Simulation summary

When Mg on In's site next to a vacancy of P in zinc-blende InP in F-43m (charge 0) is calculated with r2SCAN meta-GGA (remark: such values missed their lab check, which had only other elements; one k-point can split like atoms by about 0.3 eV), the initial-state P 2p binding-energy shift from the perfect crystal (one atom 4.4 Å from the defect's centre) is 0.21 eV, the initial-state In 3d binding-energy shift from the perfect crystal (mean over 3 atoms 5.1 Å from the defect's centre) is -0.06 eV, the initial-state P 2p binding-energy shift from the perfect crystal (mean over 2 atoms 5.3 Å from the defect's centre) is -0.02 eV and the initial-state P 2p binding-energy shift from the perfect crystal (one atom 5.4 Å from the defect's centre) is 0.22 eV.